oxygen interstitial defect in amorphous In-Ga-Zn oxide of metal composition In:Ga:Zn = 5:1:3
functional: HSE06 (relaxed in HSE06)
remark: a learned potential made the glass; not checked against measurements, and a related check on crystals missed
standard deviation over sites of the effective correlation energy U: 0.34 eV

clean Mo(110) surface, reaction MoCl5 → MoCl4* + Cl* at a full inhibitor layer of butanoic acid (bound by nPrCOOH → C4H7O* + O* + ½ H2; 3.9 per nm²), 10 Pa gas pressure, 1.54 nm² cell
functional: transition-state theory on optB88-vdW//r²SCAN+rVV10
remark: not checked against measurements; from a constrained structure, not a true saddle; the adsorbed precursor is ionized, so this holds only at about one per cell; the inhibitors move aside, over an unknown barrier; the top may be a constrained point on the way into the layer; with estimated vibrations
Arrhenius activation energy referenced to the adsorbed state at 400 °C: 0.27 eV
log10(k/s⁻¹) from the adsorbed state at 400 °C: 10.4
log₁₀ of the forward reaction rate per surface site (s⁻¹) at 400 °C, back reaction ignored: 4.1

OH- and NH-terminated β-Si₃N₄(0001) (6.0 OH/nm², 6.0 NH/nm²), reaction OH* + AcOH → OAc* + H2O (AcOH = acetic acid), 10 Pa gas pressure, 1.50 nm² cell
functional: transition-state theory on rev-vdW-DF2//r²SCAN+rVV10
remark: this method missed its lab check on sticking probabilities; the slab has a lower form
Arrhenius activation energy referenced to the adsorbed state at 250 °C: 1.59 eV
log10(k/s⁻¹) from the adsorbed state at 250 °C: -3.8
decadic logarithm of the reverse reaction rate constant, k in s⁻¹, at 250 °C: 1.8
log10 of the reaction probability per impingement at T = 250 °C: -14.5

second intermediate in the aqueous cleavage of the Si-Si bond of SiH(OH)-SiH2 in the ring SiH(OH)(SiH2)4 (a cluster model of amorphous silicon) by HF2⁻, 3 further explicit waters, etchant at 1 mol/L, associative path; at this point: with the bond broken and a new group on the center
functional: ωB97M-V/SMD//B3LYP-D4
IAO charge on the central Si atom: 1.28 e
leaving-silicon IAO charge: -0.34 e
Si–F Wiberg index for the newly created bond: 0.60

amorphous In-Ga-Zn oxide (In:Ga:Zn = 3:1:2), In atom (bonded to 5 O; 3.55 Å from the defect) at interstitial H (charge +1; as a hydroxyl; nearest metals Zn at 2.3 Å, Zn at 2.3 Å, In at 2.6 Å, In at 2.9 Å and In at 3.0 Å)
functional: HSE06 on r²SCAN geometries
remark: such values missed their lab check, which had only other elements; a learned potential made the glass; the sign means little, as η is near 1
¹¹⁵In NQCC (C_Q): 295 MHz

amorphous Ga-Zn mixed oxide with a molar Ga-to-Zn ratio of 1:2, O atom (bonded to 2 Ga and 2 Zn; to 1 Ga and 2 Zn without the defect; 2.44 Å from the defect) at interstitial H (charge -1; as H on metal; nearest metals Ga at 1.6 Å, Zn at 1.8 Å, Zn at 2.8 Å, Ga at 2.9 Å and Ga at 2.9 Å)
functional: HSE06 on r²SCAN geometries
remark: such values missed their lab check; a learned potential made the glass; usually not the lowest form at this charge
oxygen-17 quadrupolar coupling C_Q: 3.34 MHz

amorphous Ga-Zn mixed oxide with a molar Ga-to-Zn ratio of 2:1, O atom (bonded to 3 Ga; 2.67 Å from the defect) at an O vacancy (charge 0; the missing O was bonded to 3 Ga; nearest metals Ga at 1.4 Å, Ga at 1.6 Å, Ga at 2.3 Å, Ga at 3.4 Å and Zn at 3.4 Å)
functional: LAK on r²SCAN geometries
remark: such values missed their lab check; a learned potential made the glass
oxygen-17 quadrupolar coupling C_Q: 5.29 MHz

Ti(OMe)4 adsorbed on Si(100)-(2×1), with one OH and one H on each dimer, and every OH on the same side of the row, not dissociated, surface concentration 0.85E14 cm-2
functional: HSE06-D3//r²SCAN+rVV10
remark: not checked against measurements; counts from the monomer, though the vapour can be largely dimers; at best metastable, as a reacted form is lower in r2SCAN+rVV10
adsorption energy (negative if bound): -1.04 eV